Computed values

When the reaction N2H4* → 2 NH2* on Ru(0001) precovered with 1.3 hfac per nm² (1.59 nm² cell, hfac: hexafluoroacetylacetonate) is calculated with rev-vdW-DF2, the transition-state N–N bond length for the bond being broken is 2.00 Å, the magnitude of the imaginary frequency at the transition state in the rigid-slab approximation is 335 cm^-1, the net adsorbate charge at the transition state from Bader analysis is -0.04 e and the ZPE correction to the forward barrier is -0.13 eV.

We ran rev-vdW-DF2 on bond scission in (CH₃)₂NNH₂* to give N(CH₃)₂* and NH₂* on Ir(111) with a pre-existing CH₂CHCH₂ adlayer of density 2.9 nm⁻² (1.03 nm² cell) (remark: the layer rearranges into a higher form than its reference, and a lower one may exist) and found that its transition-state N–N bond length for the bond being broken is 1.82 Å, its magnitude of the imaginary frequency at the transition state in the rigid-slab approximation is 338 cm^-1, its net adsorbate charge at the transition state from Bader analysis is 0.09 e and its ZPE correction to the forward barrier is -0.07 eV.